DFT results

r2SCAN shifted to the HSE06 gap predicts that SrAg(SO4)2 (space group P-1) has a refractive index at 589 nm (at 49° from b) of 1.80, a refractive index at 589 nm (at 31° from c) of 2.29 and a refractive index at 589 nm (at 7° from a) of 3.02.